{"formula": "CsRbKCu3AsP", "sg": "R3m", "case": "1 + 1 superlattice", "xc": "DFT-PBEsol", "directionally averaged hole effective mass (harmonic mean) [mₑ]": 1.068, "Hill shear modulus [GPa]": 6.07, "modulus of elasticity (Hill average) [GPa]": 16.81, "C11 [GPa]": 37.37, "C12 [GPa]": 12.13, "C13 [GPa]": 18.97}
{"formula": "LaAgCdP2", "sg": "P3m1", "xc": "WC", "directionally averaged hole effective mass (harmonic mean) [mₑ]": 0.226}
{"formula": "Ba4CuAuAs2", "sg": "P4/nmm", "case": "2 + 2 superlattice", "xc": "mTASK", "directionally averaged hole effective mass (harmonic mean) [mₑ]": 0.399}
{"formula": "cubic LaAlO3", "sg": "Pm-3m", "xc": "DFT (LDA)", "remark": "doubtful", "directionally averaged hole effective mass (harmonic mean) [mₑ]": 0.894}
{"formula": "LiCuAl2Se2S2", "sg": "C2", "case": "1 + 1 superlattice", "xc": "DFT-HSE06", "directionally averaged hole effective mass (harmonic mean) [mₑ]": 1.103}
{"formula": "GeSeS", "sg": "Pc", "case": "1 + 1 superlattice", "xc": "vdW-DF-cx", "directionally averaged hole effective mass (harmonic mean) [mₑ]": 0.555}
{"formula": "Ga2AlInSe2S2", "sg": "P3m1", "case": "1 + 1 superlattice", "xc": "r²SCAN+D3(BJ)", "directionally averaged hole effective mass (harmonic mean) [mₑ]": 0.432}
{"formula": "LaGdTa2O8", "sg": "P-1", "case": "2 + 2 superlattice", "xc": "DFT-PBEsol", "directionally averaged hole effective mass (harmonic mean) [mₑ]": 2.060, "maximum local spin moment [μ_B]": 6.785}
{"formula": "Li2TaNbFe2Sn2", "sg": "Pmn2_1", "case": "2 + 2 superlattice", "xc": "DFT-PBEsol", "remark": "doubtful", "directionally averaged hole effective mass (harmonic mean) [mₑ]": 0.889}
{"formula": "AlSiSb", "sg": "P3m1", "xc": "DFT-HSE06", "directionally averaged hole effective mass (harmonic mean) [mₑ]": 0.213}
{"formula": "SrYO2I", "sg": "I4mm", "xc": "DFT-r2SCAN", "directionally averaged hole effective mass (harmonic mean) [mₑ]": 2.889}
{"formula": "TlRbLi2TeSe", "sg": "Pmm2", "case": "3 + 3 superlattice", "xc": "DFT-PBEsol", "directionally averaged hole effective mass (harmonic mean) [mₑ]": 0.527}
{"formula": "BaHOBr", "sg": "P63mc", "xc": "DFT-PBEsol", "remark": "doubtful: two programs disagree under PBEsol", "directionally averaged hole effective mass (harmonic mean) [mₑ]": 2.947}
{"formula": "YLuNb2O8", "sg": "P-1", "case": "2 + 2 superlattice", "xc": "DFT-r2SCAN", "directionally averaged hole effective mass (harmonic mean) [mₑ]": 1.826}
{"formula": "M-fergusonite LuNbO4", "xc": "DFT-r2SCAN", "directionally averaged hole effective mass (harmonic mean) [mₑ]": 1.833}
{"formula": "IrSnS", "sg": "P2_1/c", "xc": "AM05", "remark": "doubtful", "directionally averaged hole effective mass (harmonic mean) [mₑ]": 0.418}